Computed values

Ba-Pd-Al compound BaPd<sub>2</sub>Al<sub>3</sub> [No. 63], Ag-on-Pd substitution, 1 out of 8
functional: PBEsol
substitutional energy: 1.38 eV

thallium indium selenide (TlInSe), slab cut parallel to the (100) plane, thickness: approx. 11 Å, indexing: ordered cell, substitution: Ag for outermost Tl
functional: vdW-DF2
ionisation energy: 4.30 eV

barium copper manganese selenide (BaCuMnSe<sub>3</sub>) [No. 63], (110)-oriented surface, 3.8 Å thick layer
functional: r²SCAN+SOC
calculated bandgap: 0.17 eV

In5N2P3 [Cm], (010) surface, 5.8 Å film
functional: optB88-vdW
remark: doubtful: it includes the strain energy of another functional's geometry
surface energy γ: 0.89 J/m2

Hf-Sn compound Hf<sub>2</sub>Sn [No. 140]
functional: PBEsol
heat of formation: -0.35 eV per atom

TaMo<sub>2</sub>BC [No. 26]
functional: rSCAN
remark: doubtful: it includes the strain energy of another functional's geometry
ΔH<sub>mix</sub> relative to TaMo<sub>2</sub>B<sub>2</sub> (P4/mbm) and TaMo<sub>2</sub>C<sub>2</sub> (P4/mbm): 55.13 meV atom⁻¹

Mo-Ir-Cu compound Mo<sub>6</sub>IrCu [No. 200], neutral Mo-on-Ir antisite, calculated in a cell of 32 atoms
functional: r²SCAN+SOC
DOS near E<sub>F</sub> (about ±0.4 eV): 0.888 states/eV per atom

HfPt<sub>2</sub>S<sub>2</sub>Se<sub>4</sub> [No. 156]
functional: HSE06+D3(BJ)
calculated largest spacing between adjacent energy levels near the Fermi level: 0.707 eV
calculated electronic gap between occupied and empty levels: 0.707 eV

EuSeS [No. 8]
functional: PET-OMat-S (machine-learned potential)
bulk elastic modulus: 33 GPa

Eu-Hg-Pb compound EuHgPb [No. 186], (10-10)-oriented surface, 4.3 Å thick layer
functional: HSEsol
net magnetization: 2.43 Bohr magnetons per atom

InSb2O4Br [P4/mmm], neutral In vacancy, 32-atom cell
functional: HSE06
calculated largest spacing between adjacent energy levels near the Fermi level: 1.728 eV
calculated electronic gap between occupied and empty levels: 0.000 eV

Ga2SSeTe (010) [No. 9], 10.3 Å film
functional: HSE06
calculated bandgap: 1.75 eV

strontium calcium palladium antimonide (Sr<sub>2</sub>CaPd<sub>3</sub>Sb<sub>4</sub>) [No. 115], neutral Sb-on-Pd antisite (5-fold site), calculated in a cell of 30 atoms
functional: HSE06
DOS near E<sub>F</sub> (about ±0.4 eV): 0.347 states/eV per atom

lanthanum gallium telluride (La<sub>2</sub>GaTe) [No. 63], (001)-oriented surface, 4.4 Å thick layer
functional: r²SCAN
surface energy γ: 0.79 J/m2

manganese diantimonide (MnSb<sub>2</sub>) [No. 205]
functional: PBEsol
net magnetization: 1.02 Bohr magnetons per atom

Ti-Zn-Sn compound Ti<sub>2</sub>ZnSn [No. 123], Pb-on-Sn substitution, 1 out of 8
functional: r²SCAN+SOC
DOS near E<sub>F</sub> (about ±0.4 eV): 0.711 states/eV per atom

Ti-Ta-Ru-Cu compound Ti<sub>4</sub>TaRu<sub>3</sub>Cu<sub>2</sub> [No. 160], (11-20)-oriented surface, 4.3 Å thick layer
functional: HSE06
DOS near E<sub>F</sub> (about ±0.2 eV): 0.765 states/eV per atom

GeClBr [Pmn21], Sb substituting for Ge, 1 in 8
functional: LDA
net spin magnetisation per cell: 0.926 Bohr magnetons
max. atomic spin moment m<sub>s</sub>: 0.438 Bohr magnetons

β-diuranium trinitride(0001) slab, 11.3 Å thick layer
functional: r²SCAN
DOS near E<sub>F</sub> (about ±0.2 eV): 0.609 states/eV per atom
electron spin polarization in an energy window around E<sub>F</sub>: 99.99 %
max. atomic spin moment m<sub>s</sub>: 1.608 Bohr magnetons

cadmium mercury zinc telluride (Cd<sub>2</sub>HgZnTe<sub>4</sub>) [No. 1]
functional: HSE06
a-axis length: 4.561 angstrom
b-axis lattice constant: 7.905 angstrom
cell length c: 7.917 angstrom
density ρ: 6.175 g/cm³
mean nearest-neighbor separation: 2.752 angstrom
avg. distance from Zn to its 4 NNs: 2.694 angstrom

cesium strontium fluoride (Cs<sub>2</sub>SrF<sub>4</sub>) [No. 139], K-on-Cs substitution, 1 out of 10
functional: r²SCAN+D3(BJ)
calculated largest spacing between adjacent energy levels near the Fermi level: 6.479 eV
calculated electronic gap between occupied and empty levels: 6.479 eV

MgCu<sub>2</sub>SiS<sub>4</sub> [No. 31], Se-on-S substitution (site 2 of 3), 1 out of 16
functional: r²SCAN
a-axis length: 7.570 angstrom
b-axis lattice constant: 6.418 angstrom
cell length c: 6.199 angstrom
doped-site bond distance d<sub>avg</sub>, averaged over the 4 nearest neighbours: 2.409 angstrom
ΔV<sub>atom</sub>/V<sub>atom</sub>: 1.011 %

Zr-Au-Ga compound Zr<sub>6</sub>AuGa [No. 200]
functional: GAM
DOS near E<sub>F</sub> (about ±0.4 eV): 1.008 states/eV per atom

HgPF<sub>6</sub>Br, two-dimensional crystal
functional: WC
calculated largest spacing between adjacent energy levels near the Fermi level: 2.828 eV
calculated electronic gap between occupied and empty levels: 2.768 eV

rubidium potassium sodium antimonide (RbKNaSb) [No. 216], (110)-oriented surface, 8.6 Å thick layer
functional: r²SCAN
CBM depth below vacuum: 1.64 eV

calcium platinum palladium germanide (Ca<sub>2</sub>Pt<sub>3</sub>PdGe<sub>4</sub>) [No. 115], neutral Pd-on-Pt antisite (4-fold site), calculated in a cell of 30 atoms
functional: rev-vdW-DF2
DOS near E<sub>F</sub> (about ±0.4 eV): 0.481 states/eV per atom

calcium phosphide (CaP<sub>4</sub>) [No. 14], (010)-oriented surface, 12.9 Å thick layer
functional: HISS
calculated bandgap: 1.61 eV

Sc-Zr compound Sc<sub>3</sub>Zr [No. 123]
functional: HSE06
remark: doubtful: it includes the strain energy of another functional's geometry
heat of formation: 0.05 eV per atom

ZnSiN2 [R3m], neutral Zn interstitial, 28-atom cell, from the pure elements
functional: PBEsol+D3(BJ)
remark: doubtful: it includes the strain energy of another functional's geometry
defect formation enthalpy ΔH<sub>f</sub>: 4.72 eV

Al<sub>6</sub>P<sub>5</sub>Sb [No. 5], S-on-Sb substitution, 1 out of 4
functional: PBEsol
calculated largest spacing between adjacent energy levels near the Fermi level: 0.865 eV
calculated electronic gap between occupied and empty levels: 0.000 eV

scandium monogermanide (ScGe) [No. 62], (001)-oriented surface, 10.8 Å thick layer
functional: HSE06
DOS near E<sub>F</sub> (about ±0.2 eV): 0.497 states/eV per atom

potassium indium gallium sulfide (K<sub>4</sub>InGa<sub>3</sub>S<sub>8</sub>) [No. 1]
functional: MACE-MPA-0 (machine-learned potential)
bulk elastic modulus: 27 GPa